BaSnTi₂O₆ in No. 44 by GGA-PBEsol → electron effective mass m* 0.89 mₑ
β-Hg2MoO4 in P21/c by r2SCAN+D3(BJ) (remark: doubtful) → electron effective mass m* 1.04 mₑ
Y2ScInN4 in Cm, -1.5% uniaxial strain along [100] by GGA-PBE → electron effective mass m* 0.38 mₑ
PbCd₃Se₂Te₂ in No. 8 by PW91 → electron effective mass m* 0.23 mₑ
ordered ScIn₀.₅Ga₀.₅O₃ in No. 146, +1.2% axial strain in the [11-20] direction by GGA-PBEsol → electron effective mass m* 0.38 mₑ
LaBiAl₂O₆ in No. 132 by GGA-PBEsol → electron effective mass m* 0.45 mₑ
SrAl₂ZrO₆ in No. 121 by r²SCAN → electron effective mass m* 1.22 mₑ
zinc blende TiC in No. 216 by WC → electron effective mass m* 0.51 mₑ